Calculated properties

Holes in orthorhombic BaCaSi (No. 62) was studied in r2SCAN + SOC (remark: The undoped crystal's own electrons and holes change the coefficient by 10 μV/K or more up to 10¹⁹ per cm³ at 600 K and up to 10²⁰ at 900 K, and the second set's often at heavier doping and lower temperature too. Those values, of which some even have their sign reversed, hang on the gap, and on giving electrons and holes the same relaxation time. r2SCAN usually makes a gap too narrow. HSE06 gives these bands a gap of 0.68 eV), where its Seebeck coefficient at 600 K and a carrier concentration of 1e+18 cm⁻³ equals 47 μV K⁻¹, its Seebeck coefficient at 600 K and a carrier concentration of 1e+19 cm⁻³ equals 432 μV K⁻¹, its Seebeck coefficient at 600 K and a carrier concentration of 1e+20 cm⁻³ equals 263 μV K⁻¹ and its Seebeck coefficient at 600 K and a carrier concentration of 1e+21 cm⁻³ equals 111 μV K⁻¹.
Within DFT (r2SCAN), RbNa5Be8O11 (P-1) (at 300 K) is found to have a median phonon mean free path for heat conduction of 1.2 nm, a median speed of heat-carrying phonons of 2.0 km s⁻¹ and a median lifetime of heat-carrying phonons of 0.67 ps.
Within r2SCAN+U, rhombohedral LiMoO2 (No. 166) (temp. 300 K) is found to have an a-axis lattice thermal conductivity of a single 100 nm grain of 6.9 W/(m K), a lattice contribution to the thermal conductivity along b within one grain of size 100 nm of 6.9 W/(m K) and a single-grain lattice thermal conductivity κl (c axis, 100 nm grain) of 3.1 W/(m K).
orthorhombic KCa4(BO3)3 (No. 40) was studied in DFT (r2SCAN) (remark: signs depend on the cell's orientation), where its piezoelectric matrix element e15 (stress-charge form) equals -0.30 C/m2, its piezoelectric matrix element e24 (stress-charge form) equals -0.11 C/m2, its piezoelectric matrix element e31 (stress-charge form) equals -0.13 C/m2, its piezoelectric matrix element e32 (stress-charge form) equals -0.03 C/m2 and its piezoelectric matrix element e33 (stress-charge form) equals -0.01 C/m2.
rhombohedral TiTa(PO4)3 (No. 161) was studied in DFT (r2SCAN), where its powder SHG coefficient equals 0.81 pm/V, its largest nonlinear optical coefficient d with fundamental and second harmonic polarised in the same direction equals 1.19 pm/V and its Miller coefficient equals 0.064 pm/V.
rhombohedral KYTe2 (No. 166) was studied in r2SCAN+rVV10 and r2SCAN, where its averaged LO-phonon energy ELO equals 23 meV.
Within r2SCAN+rVV10 and r2SCAN, Bi2SeS2 (Immm) is found to have a frequency of the strongest IR mode of 68 1/cm, a highest infrared intensity among the vibrational modes of 2895 km/mol, a total intensity of the IR-active modes of 6121 km/mol and a highest LO frequency of the IR-active modes of 263 1/cm.
monoclinic Sm2NiMnO6 (No. 14) was studied in r2SCAN+U, where its pressure coefficient dω/dp of the highest optical phonon equals 5.8 cm-1/GPa, its −d ln ω_max/d ln V equals 1.65, its minimum mode Grüneisen parameter for frequencies at or above 50 cm-1 equals 0.01 and its modulus of volume elasticity equals 185 GPa.